DFT results

GaIn2Te3 (space group P-3m1, No. 164) | DFT (PBEsol) | average DOS within approximately ±0.4 eV of the Fermi level 0.403 states/eV per atom
Al9Nb2Ti (space group C2/m, No. 12), neutral V_Al defect (site 4 of 4), 24-atom simulation cell | DFT-LDA | average DOS within approximately ±0.4 eV of the Fermi level 0.450 states/eV per atom
Ta3Ru5B2 (space group P4/mbm), Hf substituting for Ta (8-fold site), 1 in 12 | DFT (PBE) | average DOS within approximately ±0.4 eV of the Fermi level 0.228 states/eV per atom
AlGa2N2As (space group P3m1, No. 156), O_N defect (next to 1 Al and 3 Ga), 25% O-doped | r2SCAN meta-GGA | average DOS within approximately ±0.4 eV of the Fermi level 0.138 states/eV per atom